First-principles data

CuBr (copper(I) bromide), 2D sheet, on the lattice of CuI by LDA -> hole eff. mass (directional harmonic avg.) 1.513 m₀
rutile tin dioxide, at 12 GPa by PBE -> hole eff. mass (directional harmonic avg.) 1.440 m₀
chalcopyrite silver aluminium selenide by LDA -> hole eff. mass (directional harmonic avg.) 0.309 m₀
CsLiTa2O6 (No. 225) by PBEsol (remark: doubtful) -> hole eff. mass (directional harmonic avg.) 1.506 m₀
MoSe2 (molybdenum diselenide), 2D sheet by LDA -> hole eff. mass (directional harmonic avg.) 0.615 m₀
Li4CaN2 (No. 141) by PBE -> hole eff. mass (directional harmonic avg.) 3.191 m₀
GeSi7C8 (No. 160), +1.6% biaxial strain in the (0001) plane, other dimensions held by r2SCAN+rVV10 -> hole eff. mass (directional harmonic avg.) 0.617 m₀, E(ε) − E(0) 10.03 meV atom⁻¹, half-trace of the in-plane stress tensor (compression negative) 9.236 GPa
KHgBr3 (No. 161) by revPBE+D3(BJ) (remark: doubtful) -> hole eff. mass (directional harmonic avg.) 0.806 m₀
Ga3AlO6 (Cm), +1.5% shear strain between [100] and [010] by PBEsol (remark: doubtful: the differences between the cells may be largely numerical noise or rounding) -> hole eff. mass (directional harmonic avg.) 3.211 m₀
MgCd3Zn4O8 (No. 6) by PBEsol (remark: doubtful: the gap is so narrow that the bands may be inverted) -> hole eff. mass (directional harmonic avg.) 0.282 m₀
CdMnSeTe (No. 160), -1% uniaxial strain along [0001] by PBE+U (remark: not the ground state) -> hole eff. mass (directional harmonic avg.) 0.191 m₀, maximum site-projected spin moment 4.582 μB
Ge2N2O (No. 44), -3% uniaxial strain along [010] by PBEsol+D3(BJ) (remark: doubtful) -> hole eff. mass (directional harmonic avg.) 1.488 m₀
KMgSb (No. 129), -4.5% biaxial strain in the (001) plane, other dimensions held by PW91 -> hole eff. mass (directional harmonic avg.) 0.467 m₀
Pb2ZrSnO6 (No. 25) by r2SCAN (remark: doubtful) -> hole eff. mass (directional harmonic avg.) 1.039 m₀
Ga5PAs4 (No. 82) by mBJ -> hole eff. mass (directional harmonic avg.) 0.188 m₀
MgHgW2O8 (No. 3) by PBE -> hole eff. mass (directional harmonic avg.) 2.057 m₀
gamma-gallium selenide, -1% biaxial strain in the (0001) plane by r2SCAN -> hole eff. mass (directional harmonic avg.) 0.336 m₀; vs experimental value: GaSe (phase not stated): hole mass = 0.5 m_e (density-of-states, approximate value, p-type, Hall constant)
LaYAl2O6 (No. 121) by r2SCAN (remark: doubtful) -> hole eff. mass (directional harmonic avg.) 1.169 m₀
CdSn2ZnO4 (No. 107) by PBE+D3 -> hole eff. mass (directional harmonic avg.) 0.974 m₀
SnSi7C8 (No. 156) by GLLB-SC -> hole eff. mass (directional harmonic avg.) 0.696 m₀
GaInAl2O6 (No. 164) by r2SCAN -> hole eff. mass (directional harmonic avg.) 1.494 m₀
K2Hg3Ge2Se8 (No. 5) by PBE+D3(BJ) -> hole eff. mass (directional harmonic avg.) 0.673 m₀
Zn6S4TeSe (R3) by PBEsol -> hole eff. mass (directional harmonic avg.) 0.346 m₀
SiGe (No. 8), +2.4% uniaxial strain along [010] by LDA -> hole eff. mass (directional harmonic avg.) 0.132 m₀